With r2SCAN+rVV10, we obtain for (H₃O)I (space group R3m) a formation energy per atom of -0.69 eV atom⁻¹.
With DFT-r2SCAN, we obtain for Sc₆AsTe₂ (space group P6̄2m) (non-spin-polarized) a B0 of 82 GPa.
Calculations on Pt₃Te₂ (space group R32) with r2SCAN+DMFT at 600 K with a fixed double counting, paramagnetic yield an energy gap from paramagnetic DMFT of 0.0 eV, a m*/m_DFT from DMFT of 1.05, a Sommerfeld parameter γ per f.u. in dynamical mean-field theory (DMFT) of 3.9 mJ/(mol K²) and an instantaneous on-site magnetic moment m_inst (DMFT) of 0.880 μ_B.
With the RPA on the bulk modulus (on r2SCAN's orbitals), we obtain for HfWSi (space group Pnma) a B_RPA of 209 GPa.